DFT results

CaAg$_{2}$P [Cm]
functional: r2SCAN
remark: without LO-TO splitting
highest optical phonon frequency at Γ: 333 cm-1